Simulation summary

r2SCAN+rVV10 gives an otherwise bare Y₂O₃(111) slab in the bixbyite structure carrying 6.2 adsorbed HF per nm² (surface area of 1.94 nm² per cell) (remark: a rebuilt layer, which a real surface needn't reach; from a provisional projection) a mean F-Y ICOHP for added F bonded to 3 Y of -2.36 eV and a mean ICOBI per F–Y bond, added F with 3 Y neighbors of 0.25.